Simulation summary

At the PBEsol level, zirconium germanate (ZrGeO4) (No. 141) (+0.5% isotropic strain within the (001) plane) shows a ΔE vs. the undeformed cell of 0.615 meV/atom and a mean in-plane stress σ∥ (positive = tensile) of 1.663 GPa.